Simulation summary

Within DD-RSH-CAM with spin-orbit coupling, Si6B2As4O21 (space group P3) is found to have a theoretical energy band gap of 8.2 eV.
ordered ZnSn0.5Ge0.5O3 (space group R3) was studied in HSE06, where its theoretical energy band gap equals 3.8 eV.
Within r²SCAN, Nb5Au2Cd (space group P4/mmm) is found to have a theoretical energy band gap of 0.0 eV.
Within DD-r2SCANH with spin-orbit coupling, LiSrN (space group Pnma) is found to have a theoretical energy band gap of 2.1 eV.
Cu20Ge19O30 (space group P2/m) was studied in r²SCAN, where its theoretical energy band gap equals 0.0 eV.
MgHg2Se3 (space group P3m1) was studied in HSE06, where its theoretical energy band gap equals 0.6 eV.
Within HSE06, TaNbSe2Br2 (space group Pmn21) is found to have a theoretical energy band gap of 1.1 eV.
SrCaZnBiAs (space group P3m1) was studied in HSE06, where its theoretical energy band gap equals 0.0 eV.